Simulation summary

When a single H trapped at an O vacancy in amorphous In–Ga–O with an In:Ga cation ratio of 3:1 (E_F at the conduction band edge, referenced to half the total energies of O₂ and H₂) is calculated with HISS (remark: a learned potential made the glass; not checked against measurements), the standard deviation over sites of the formation energy (charge +1) is 0.44 eV.

We ran r²SCAN on one H substituting for O in amorphous In-Ga-Zn oxide (In:Ga:Zn = 2:1:2) (E_F at the conduction band edge, referenced to half the total energies of O₂ and H₂) (remark: a learned potential made the glass; not checked against measurements; some of its traps are shallow in r2SCAN, and may ionise in a larger cell) and found that its standard deviation over sites of the formation energy (charge -1) is 0.50 eV.

We ran DD-PBE0 on N_O in amorphous In-Ga-Zn-O (In:Ga:Zn = 1:3:2) (E_F at the conduction band edge, referenced to half the total energies of N₂ and O₂) (remark: a learned potential made the glass; not checked against measurements, and a related check on crystals missed; a single hole may be bound too weakly) and found that its standard deviation over sites of the formation energy (charge 0) is 0.25 eV.

When two H trapped at one O vacancy in amorphous In–Ga–O with an In:Ga cation ratio of 1:1 (E_F at the conduction band edge, referenced to half the total energies of O₂ and H₂) is calculated with HSE (remark: a learned potential made the glass; not checked against measurements), the standard deviation over sites of the formation energy (charge +2) is 0.33 eV and the standard deviation over sites of the formation energy (charge 0) is 0.23 eV.